ZnInAlSe4 (space group I-4) by r2SCAN+rVV10 -> effective mass of electrons 0.20 m0
RbMnPuSe3 (space group P21/m) by r2SCAN+rVV10 -> effective mass of electrons 16.00 m0
K2MnSnF6 (space group R-3) by r2SCAN+U -> effective mass of electrons 1.30 m0
BiCd₂O₆Pa (space group R3) by DFT (r2SCAN) -> effective mass of electrons 9.30 m0
B₂Eu₂FeO₆ (space group C2/m) by r2SCAN+U -> effective mass of electrons 1.20 m0
cubic ruthenium tetraoxide by r2SCAN+rVV10 -> effective mass of electrons 2.70 m0
B₈La₉Na₃O₂₇ (space group P6̄2m) by DFT (r2SCAN) -> effective mass of electrons 1.70 m0
Cs₃F₈Te (space group I4̄2m) by DFT (r2SCAN) -> effective mass of electrons 16.00 m0